Simulation summary

We ran rSCAN on tetragonal MgTaSb (P4/nmm, #129) and found that its density of states within about 0.2 eV of the Fermi energy is 0.625 states/eV per atom.